Calculated properties

When triclinic Ba2Ra4As3I3 (space group No. 2) is calculated with N12-SX (remark: doubtful: it includes the strain energy of another functional's geometry), the enthalpy of mixing ΔH_mix from the R-3m end members Ra2AsI and Ba2AsI is 2.649 meV/atom.
We ran N12-SX on triclinic Ba4Ra2As3I3 (space group No. 2) (remark: doubtful: it includes the strain energy of another functional's geometry) and found that its enthalpy of mixing ΔH_mix from the R-3m end members Ra2AsI and Ba2AsI is 2.734 meV/atom.